DFT results

At the r2SCAN+rVV10 level, cubic barium calcium tungstate(110) surface (8.9 Å thick film) shows a surface energy γ of 1.30 J/m^2. According to r²SCAN, tetragonal intermetallic CaMg4Au2(001) surface (space group P4_2/mnm) (6.7 Å thick film) has a work function of 3.51 eV. According to r²SCAN, Sb substituting for P in YRu4P12 (space group Im-3) (1 in 24) has a cell parameter a of 8.111 Å, an average distance from the dopant site to its 4 nearest neighbors of 2.517 Å and a relative change in mean atomic volume of 2.210 %. At the HSE06+D3(BJ) level, Sb at the S position in 1T-niobium disulphide (space group P-3m1) (substituted fraction x = 1/18) shows an electronic DOS in a window of about ±0.4 eV centered on the Fermi energy of 0.301 states/eV per atom. At the TASK level, S substituting for Br (site 2 of 3) in a sheet of AuAlClBr3 (1 in 18) shows a total spin magnetic moment of the cell of 1 Bohr magnetons and a max. atomic spin moment ms of 0.384 Bohr magnetons. According to PBEsol, the neutral Be vacancy (site 3 of 3) in rhombohedral intermetallic Be3Nb (space group R-3m) (48-atom supercell, Nb-rich conditions) has a ΔEf of 2.38 eV. At the r²SCAN level, tetragonal intermetallic Au2Cu2Sn(100) surface (space group P4/mbm) (10.4 Å thick film) shows a surface energy γ of 0.96 J/m^2. At the HSE06 level, L12 NbRu3(311) surface (7.0 Å thick film) (remark: doubtful: it includes the strain energy of another functional's geometry) shows a surface energy γ of 2.91 J/m^2. At the HISS level, orthorhombic intermetallic La6Pd12PtZn4 (space group Amm2) (closely spaced dopants) (remark: doubtful: it includes the strain energy of another functional's geometry) shows a pair interaction energy (negative = attractive) of 0.546 eV. At the PBEsol level, Rh (space group Fm-3m) shows an electronic DOS in a window of about ±0.4 eV centered on the Fermi energy of 1.381 states/eV per atom. According to PBEsol, Co2Ga3Sn (space group Fmm2) (remark: doubtful: the cell and its end members may not have kept one structure) has a ΔE_mix vs. I4/mcm CoSn2 and I4/mcm CoGa2 of 40.94 meV/atom. At the MACE-MPA-0 (machine-learned potential) level, Cu at the Fe position (site 2 of 4) in monoclinic intermetallic Hf3Fe8Sn (space group Cm) (substituted fraction x = 1/24) shows a substitutional energy of 0.65 eV. At the r2SCAN+rVV10+SOC level, neutral Au on the Pd site in rhombohedral intermetallic Ca2Pd3Au (space group R-3m) (24-atom simulation cell, with respect to the elemental phases) (remark: doubtful: it includes the strain energy of another functional's geometry) shows a ΔEf of -0.12 eV. According to HSE06, Mo at the Zr position (site 1 of 2) in tetragonal hafnium zirconium titanium nitride HfZr2TiN4 (space group P4mm) (substituted fraction x = 1/8) has a substitutional energy of 3.06 eV. According to r2SCAN+D3(BJ), monoclinic tantalum tungsten telluride Ta2WTe6 (space group C2/m) has a heat of formation of -0.29 eV/atom. According to r²SCAN, triclinic Ga4B4P5TeSb2 (space group P1) (middle pair) (remark: doubtful: the reference from which the result counts may be unsound) has a pair interaction energy (negative = attractive) of 0.268 eV.